Within r²SCAN, Cd at the Os position in OsAl (space group No. 221) (chemical potentials bounded by the elemental phases or spontaneous vacancy formation, competing compounds not considered) (remark: not checked against measurements) is found to have a defect formation energy of dissolved Cd, Os-rich chemical potentials, bulk Cd reference of 1.05 eV and a defect formation energy of dissolved Cd, Al-rich chemical potentials, bulk Cd reference of 0.16 eV.
Interstitial Ir in Ta4N3 (space group No. 139) (vacancy-ordered B1 superstructure) was studied in RPBE on r2SCAN geometries (remark: not checked against measurements), where its solution energy of Ir relative to bulk Ir equals 5.00 eV.
Within RPBE on r2SCAN geometries, Ir at the Mo position in molybdenum mononitride (MoN) (space group No. 62) (remark: not checked against measurements; the perfect host can distort, which makes this less sure) is found to have an Ir impurity formation energy, referenced to bulk Ir and bulk Mo of 3.19 eV.
Vanadium at the Al position in Ti2AlN (space group No. 194) was studied in r²SCAN (remark: not checked against measurements), where its V impurity formation energy, referenced to bulk V and bulk Al equals 1.19 eV.